Calculated properties

Compound  Space group  System  Method  Remark  Result
diamond cubic Si  Fd-3m  C on Si's site next to interstitial C, charge 0, D2d symmetry, local vibrational mode: the 3rd highest of 3  HSE06 at r2SCAN's lattice  the ground state's spin is unsure  harmonic vibrational frequency (64-site supercell, single k-point) 557 cm⁻¹
α-quartz SiO$_{2}$  -  F–C defect pair (F$_{i}$–C$_{O}$), charge -1, C1 symmetry, local vibrational mode: the only one, shared by the defect's F and C, in a phonon gap  r2SCAN  its lab check passed, but had no case like this  vibrational frequency in the harmonic approximation 979 cm⁻¹; harmonic vibrational wavenumber after ¹²C → ¹³C isotopic substitution of the defect's C 957 cm⁻¹